Simulation summary

Formula  Symmetry  Case  Theory  Result
Al3Sc2Ge2  -  thin film exposing the (100) face, ~10 Å thick, indexed on the ordered crystal's axes, outermost Al replaced by Mg  DFT-LDA  work function 3.49 eV
Sc2Te3  P2_1/m  (010) surface plane, 6.1 Å slab  GGA-PBEsol  ionization potential 5.11 eV